Computed values

crystal, symmetry, system, functional, remark, result
N adatom on Rh(111) precovered with 6.0 Cl atoms per nm², -, simulation cell of 1.01 nm² in the surface plane, RPBE//rev-vdW-DF2, the same calculation in rev-vdW-DF2 missed its lab check on clean surfaces, formation energy (against NH3(g) and H2(g)) 1.35 eV; change in adsorption energy from the clean surface (positive if weaker) 0.58 eV
α-GaN, -, "Sc-Fe pair (Sc_Ga–Fe_Ga), charge 0, spin 5/2, about C1 symmetry, nucleus: Ga with 4 N at 1.93 to 1.96 Å, 3.24 Å from the atom with the most spin", r²SCAN on HSE06 geometries, -, quadrupole coupling eQVzz/h of ⁶⁹Ga 4.50 MHz; net spin on the atom (in its Voronoi cell) 0.011 electrons
the aqueous cleavage of the Ga-O bond of Ga(OH)2(H2O)-OSi(OH)3 (a cluster model of a silicate of Ga) by F⁻, -, "3 further explicit waters, etchant at 1 mol/L, a path on which the metal first binds the new group", PBE0-D3(BJ)/SMD//B3LYP-D4, "this method missed its lab check; the metal has fewer neighbors than in many solids, so may react far more easily than its film; the metal may hold too few waters; ωB97M-V's barriers on metals are below measured ones; forms with a further bridge, which can be much lower, were left out", "log10 of the Eyring rate per bond in s⁻¹ (25 °C, 1 mol/L of etchant) 3.8"
"amorphous mixed oxide of indium, gallium and zinc in the atomic proportions 3:2:1", -, "Zn atom (neighbours O at 2.08, 2.08, 2.09, 2.09, 2.13 and 2.47 Å; nearest metal In at 2.99 Å), pristine, quenched model 5", r²SCAN ΔSCF, not checked against measurements; a learned potential made the glass, core-level Zn 2p binding-energy shift (relative to its element's mean in the defect-free film) -0.04 eV
zinc-blende AsGa, -, "substitutional Pt impurity at the Ga site (Pt_Ga), charge 0, spin 3/2, about Td symmetry, nucleus: Ga with 4 As at 2.45 Å, 6.94 Å from the atom with the most spin, mean of 12 alike", PBEsol on HSE06 geometries, the ground state is unsure; the isotropic part lacks core polarization, isotropic ⁶⁹Ga hyperfine coupling a -2.03 MHz; axial ⁶⁹Ga hyperfine coupling b (A∥ = a + 2b) 0.07 MHz
AlRu, "Pm3̄m, cubic", "pair of carbon and oxygen interstitials, CsCl-type, 108 sites, 4.21 Å separation, no host atom shared as a neighbour, C surrounded by 2 Al and 4 Ru, O by 2 Al and 2 Ru", DFT (r2SCAN), -, change in the relaxation volume on pairing 0.3 Å³; largest displacement of a host atom 0.43 Å; Bader charge of C -1.52 e; shortest C-Al distance 1.93 Å; Bader charge of O -1.44 e; shortest O-Al distance 1.81 Å
Me-amd adsorbed on Ru(10-15) precovered with 17.7 Si per nm², -, "1.69 nm² cell, Me-amd: N,N'-dimethylacetamidinate", rev-vdW-DF2, this method missed its lab check on clean surfaces; the surface itself rearranges; the layer rearranges into a lower form than its reference; the layer is metastable; the clean surface's cell may differ in width, change in adsorption energy from the clean surface (positive if weaker) 0.71 eV
the reaction AlI2* + CuI* → AlI3* + Cu* on Al/Cu-terminated θ-CuAl2(101), -, -, r²SCAN+rVV10//rev-vdW-DF2, "the same calculation in rev-vdW-DF2 missed its lab check; a lower path, on which other bonds change too, may exist; only an estimate, as no saddle converged", activation barrier from the separately adsorbed reactants 0.33 eV